First-principles data

[LMBJ] LiLa2FeO6 (R-3) (remark: not the ground state): largest spin moment on one atom = 2.416 μB
[PBEsol] Ba3Cu6SiGe2 (C2/m): formation energy = -0.27 eV/atom
[r2SCAN] Ga2GeBi (I-42d), (110) surface, 8.5 Å film (remark: doubtful): work function = 4.08 eV
[r2SCAN] YAl6 (P4/nbm), lanthanum at the yttrium position (La_Y), site fraction 1/4: lattice constant a = 5.890 Å, lattice constant c = 7.899 Å, mean distance from the doped site to its 12 nearest neighbours = 3.217 Å, change in volume per atom = 1.501 %
[rev-vdW-DF2] ordered Ga0.5Al0.5Te0.375Se0.125S0.5 (P3m1): formation energy = -0.64 eV/atom
[HISS] MnHfF6 (R-3), (10-10) surface, slab thickness = 6.7 Å: computed band gap = 6.73 eV
[r2SCAN] CuMn2Sn2 (P2/c), bismuth at the tin position (Bi_Sn) (6-fold site), site fraction 1/12: density of states within about 0.4 eV of the Fermi level = 0.523 states/eV per atom, spin polarisation near the Fermi level = -27.56 %, net spin moment of the cell = 39.42 μB, largest spin moment on one atom = 3.660 μB
[r2SCAN] BaLaCuSe3 (Pnma), strontium at the lanthanum position (Sr_La), site fraction 1/8: substitution energy = 1.69 eV
[PBEsol] CaAg2Ga2 (P4/nmm), neutral missing gallium atom (V_Ga) (4-fold site), 30-atom supercell: density of states within about 0.4 eV of the Fermi level = 0.469 states/eV per atom
[r2SCAN+D3(BJ)-ATM] Fr3Cu3As2 (R-3m), tellurium at the arsenic position (Te_As), site fraction 1/8 (remark: doubtful): substitution energy = 0.32 eV
[PBEsol+D3] BaCu2Se2 (P-3m1), (11-20) surface, slab thickness = 4.2 Å (remark: doubtful: it includes the strain energy of another functional's geometry): surface energy = 0.44 J/m2
[r2SCAN+D3(BJ)] ordered Ag2SiTe2.5Se0.5 (Cm): volume = 28.8 Å³/atom
[PET-OMat-S (machine-learned potential)] Ca4CuNi (Pmn21): bulk modulus = 25 GPa
[PBEsol] YB6 (Pm-3m), tantalum at the yttrium position (Ta_Y), site fraction 1/4: lattice constant a = 4.075 Å, mean distance from the doped site to its 24 nearest neighbours = 3.041 Å, change in volume per atom = -0.025 %
[r2SCAN] BaSrCrO4 (P21/m), (100) surface, slab thickness = 11.1 Å: ionization potential = 3.29 eV
[HSEsol] MnAl6 (Cmcm), silicon at the aluminum position (Si_Al) (site 2 of 3), doped with 2.78% silicon: density of states within about 0.4 eV of the Fermi level = 0.219 states/eV per atom